unsupported (110) slab of rutile TiO2 (space group P42/mnm) containing 6 cation layers, p(2×1), clean surfaces, 1 Si on Ti sites per 38 Å², dopants in the top cation layer; r2SCAN on r2SCAN+rVV10 geometries (remark: the same calculation in r2SCAN+rVV10 missed its lab check); segregation energy from the film's middle (negative if favorable) -0.124 eV per Si